r2SCAN+U run on cubic Ba2YFeO6 [No. 225] finished: ⟨μ_spin(Fe)⟩ including induced moments = 3 μB
r2SCAN run on Nd3CuSnS7 [P63] finished: conduction-band effective mass = 1.10 m0
r2SCAN run on Ca4Ag2ZnIn [R-3m] finished: formation energy per atom = -0.3 eV/atom
r2SCAN+U shifted to the HSE06 gap run on orthorhombic iron phosphate (FePO4) [No. 63] finished: photon energy at which the direct absorption coefficient reaches 1 μm⁻¹ = 3.56 eV, computed absorption onset energy minus bandgap = 0.17 eV, photon energy at which the direct absorption coefficient reaches 10 μm⁻¹ = 3.75 eV, direct contribution to the absorption coefficient at 589 nm = 0.00 per μm, η_max of an ideal 0.5 μm thick solar cell (direct transitions only) = 1.0 %
r2SCAN run on Sc5TaC4 [C2/m] finished: abs. cross section per particle volume (small sphere in water, 400–700 nm) = 20 μm²/μm³, abs. cross section per particle volume (small sphere in water, 700–1350 nm) = 5.8 μm²/μm³
r2SCAN run on monoclinic Ge5Se6 [No. 12] finished: ħω_p = 2.89 eV, RMS Fermi velocity = 4.36 ×10⁵ m/s, figure of merit ρ0λ = 28.4 ×10⁻¹⁶ Ω m², ħω_p,min = 2.74 eV, maximum plasma frequency = 3.06 eV, product of bulk resistivity and mean free path (ρ0λ) along the optimal axis = 25.5 ×10⁻¹⁶ Ω m²
r2SCAN run on orthorhombic YRu2AlC [No. 63] finished: reflectivity at 450 nm = 48 %, reflectivity at 550 nm = 49 %, reflectivity at 633 nm = 52 %, reflectivity at 650 nm = 53 %
r2SCAN+U run on KNaMnO2 [Cccm] finished: mean Bader atomic volume of potassium = 19.8 Å³, mean Bader atomic volume of sodium = 8.5 Å³, mean Bader atomic volume of manganese = 12.8 Å³, mean Bader atomic volume of oxygen = 18.2 Å³